Task: estimate the HSE12s result for ZrTi2MoZn2 [Cmmm] (+1.5% uniaxial strain along [001]).
Answer: theoretical band-gap energy 0.00 eV

Task: estimate the LDA result for TiMn2S6 [P-3m1].
Answer: theoretical band-gap energy 0.00 eV